Calculated properties

With r2SCAN+rVV10, we obtain for amorphous 75.4SnO2-19.9SiO2-4.7In2O3 (mol%) (remark: a learned potential made the glass) a density of 5.843 g/cm³, a Young's modulus of 106.741 GPa, a mean coordination of the cations of 5.456, a mean bond length of 2.013 Å and a formation energy of -1.940 eV/atom.